{"compound": "BaCe4Y4", "space_group": "I4/mmm", "method": "SevenNet-0 (machine-learned potential)", "remark": "doubtful: it relaxed to a cell whose proportions differ from the given one's by over 8%", "ΔHf [eV atom⁻¹]": 0.14}
{"compound": "copper titanate", "space_group": "Pnma", "method": "GGA-PBEsol", "V/N [Å³ per atom]": 9.7}
{"compound": "TiCoPtAl", "space_group": "F-43m", "system": "-1.2% uniaxial strain along [001]", "method": "PBEsol+DMFT", "maximum long-time d-shell magnetic moment in the paramagnetic phase [Bohr magnetons]": 1.130, "max. d-shell μ_inst [Bohr magnetons]": 1.614}
{"compound": "LiNbRuPb", "space_group": "F-43m", "method": "GGA-PBEsol", "remark": "doubtful", "⟨ε∞⟩": 27.91, "direction-averaged n(0)": 5.283}
{"compound": "FeIr7", "space_group": "Fm-3m", "method": "GGA-PBEsol", "computed bandgap [eV]": 0.00}
{"compound": "Mo2PtCo5", "space_group": "Amm2", "method": "DFT-LDA", "net magnetic moment μ [Bohr magnetons per atom]": 0.15}
{"compound": "Pd2Pt6In", "space_group": "Imm2", "method": "DFT-LDA", "average DOS within approximately ±0.2 eV of the Fermi level [states/eV per atom]": 1.057}
{"compound": "AuInSe2", "space_group": "R-3m", "method": "HSE", "V/N [Å³ per atom]": 27.7}